Simulation summary

Within r²SCAN, a neutral H interstitial defect in TaPt₂ intermetallic (space group Immm) (27-atom cell, Ta-rich) is found to have a defect formation energy of 0.65 eV.

Within OFR2, a neutral O monovacancy (next to 5 Ba and 1 La) in barium lanthanum oxide (Ba₃LaO₄) (space group C2/m) (32-atom cell, from the pure elements) (remark: doubtful: it includes the strain energy of another functional's geometry) is found to have a defect formation energy of 6.39 eV.